Calculated properties

When an F atom (bonded to Nb; accepting an H bond from O; one of 4 alike) of intact adsorbed NbF5 on silanol-terminated SiO₂ (α-cristobalite, (101) face) with 4.9 single ≡Si–OH sites per nm² (adsorbed at a surface density of 0.61 × 10¹⁴ per cm²) is calculated with HSE06 ΔSCF on r2SCAN+rVV10 geometries (remark: not checked against measurements), the F 1s XPS peak shift on the binding-energy scale (zero at F bonded to Nb in gas-phase NbF₅, with its heavy neighbor 1.87 Å away) is -0.99 eV. We ran PBEsol ΔSCF on r2SCAN+rVV10 geometries on an F atom (bonded to Si of the surface; F-surface Si 1.60 Å) of reacted NF3 (split into N (on Si) and 3 × F (on Si)) on bare Si(100), with buckled dimers (p(2×2)) (coverage 0.85 per nm²) (remark: not checked against measurements; other products may be lower) and found that its F 1s binding energy shift relative to F bonded to N in gas-phase NF₃ is -4.37 eV. We ran r2SCAN ΔSCF on r2SCAN+rVV10 geometries on an F atom (bonded to Al of the surface; 2.2 Å above the adsorbate-free surface's top heavy atom) of reacted WF6 (split into F4W (on Al and O) and 2 × F (on Al)) on clean α-Al₂O₃(0001) (adsorbed at a surface density of 0.73 × 10¹⁴ per cm²) (remark: not checked against measurements; other products may be lower) and found that its F 1s binding energy shift relative to F bonded to W in gas-phase WF₆ is -4.43 eV, its ΔBE_initial(F 1s) vs. F bonded to W in WF₆(g) is -4.45 eV and its electronic relaxation part of the fluorine 1s XPS shift, referenced to F attached to W in WF₆ vapour is 0.02 eV. When an F atom (bonded to Si; accepting an H bond from O; one of 2 alike) of intact adsorbed SiF4 on amorphous HfO₂ with a surface OH density of 6.7 nm⁻² (adsorbed at a surface density of 0.84 × 10¹⁴ per cm²) is calculated with HSE06 ΔSCF on r2SCAN+rVV10 geometries (remark: not checked against measurements; one small patch, and a learned potential made the glass), the F 1s binding energy shift relative to F bonded to Si in gas-phase SiF₄ is -4.69 eV. We ran PBEsol ΔSCF on r2SCAN+rVV10 geometries on an F atom (in C4F5; bonded to C, and to Ru of the surface) of reacted hexafluorobutadiene (split into F (on Ru) and C4F5 (on O and Ru)) on Ru(0001), with a quarter layer of O in hcp hollows (2×2) (coverage 0.99 per nm²) (remark: not checked against measurements; other products may be lower) and found that its F 1s CLS w.r.t. C-bound F in C₄F₆(g) (heavy-neighbour distance 1.31 Å, adsorbate-free surface WF added) is -4.00 eV. We ran HSE06 ΔSCF on r2SCAN+rVV10 geometries on an F atom (in C5HF6O2; bonded to C; one of 6 alike) of reacted hexafluoroacetylacetone (enol) (split into C5HF6O2 (on Zr) and H (on O)) on monoclinic ZrO₂(1̄11) hydroxylated to 4.5 bridged OH groups/nm² (adsorbed at a surface density of 0.75 × 10¹⁴ per cm²) (remark: not checked against measurements; other products may be lower) and found that its F 1s binding energy minus that of F bonded to C in gaseous hexafluoroacetylacetone at 1.34 Å from its non-hydrogen neighbor is -1.16 eV. We ran RPBE ΔSCF on r2SCAN+rVV10 geometries on an F atom (bonded to W, and to Al of the surface; F-W 2.18 Å, F-surface Al 1.86 Å; one of 2 alike) of intact adsorbed WF6 on bare RuAl(110) (coverage 1.00 per nm²) (remark: not checked against measurements; partly dissociated, with a bond stretched by over 18%; at best metastable, as a reacted form is lower) and found that its ΔE_B(F 1s) relative to W-bonded F in WF₆ gas with the surface's pre-adsorption work function added is -4.07 eV.